First-principles data

Formula, Symmetry, System, Functional, Result
CdPb4Se2Te3, R3m, -, LDA, electron band mass 0.50 mₑ
Cd4GeSiO8, P2/m, -, DD-RSH-CAM, computed min. direct gap 3.251 eV
Ti3MoCo2Si2Ge, Amm2, -, HSE06, computed electronic band gap 0.00 eV
Li2SnSe2Te, Cmc21, at 0.5 GPa, PET-OMat-S (machine-learned potential), V/N 28.0 Å^3/atom
Sn4GaMg3, Pmmm, "+1% biaxial strain in the (001) plane, other dimensions held", LDA, density of electronic states g(E) within roughly 0.2 eV on either side of the Fermi level 0.440 states/eV per atom
Mn5Pt, Cmmm, -, r²SCAN, volumetric mass density 8.922 g/cm3; ⟨dNN⟩ 2.725 angstrom; a 3.888 angstrom; lattice parameter b 11.55 angstrom; c 3.895 angstrom; average nearest-neighbor distance at the 12-coordinate Pt site 2.739 angstrom
HfZr3Ni2Ge2Si2, Cm, "-4.5% biaxial strain in the (010) plane, other dimensions held", r²SCAN, density of electronic states g(E) within roughly 0.2 eV on either side of the Fermi level 0.463 states/eV per atom; energy difference ΔE with respect to the unstrained lattice 84.76 meV atom⁻¹; half-trace of the in-plane stress tensor (compression negative) -20.68 GPa
Cu2Pt2Co, P-3m1, on the lattice of CoNi2Cu2, PBEsol, ⟨dNN⟩ 2.426 angstrom; average nearest-neighbor distance at the 12-coordinate Pt site 2.498 angstrom
CuRh2Ti3, P-3m1, -, MACE-MPA-0 (machine-learned potential), V/N 14.9 Å^3/atom
ZrCdN2, I41/amd, -, r²SCAN, V/N 13.0 Å^3/atom
MgSiO3 post-perovskite, Cmcm, -1% biaxial strain in the (001) plane, r²SCAN, median photon energy hν for optical transitions 14.66 eV; energy difference ΔE with respect to the unstrained lattice 3.091 meV atom⁻¹; half-trace of the in-plane stress tensor (compression negative) -5.679 GPa
HgCdSe2, P3m1, -, Stillinger-Weber (force field), V/N 27.9 Å^3/atom